DFT results

1. low-density amorphous SiO₂, one Ne atom, site of lowest insertion energy in one supercell, nearest atom of the unperturbed glass 3.08 Å from its center, tightest contact Ne–O 3.08 Å, thermal motion neglected: r²SCAN+rVV10 (remark: the glass is a bond-switching model) Bader charge of Ne -0.01 e, largest displacement of an atom of the glass 0.01 Å, strain energy of the glass 0.00 eV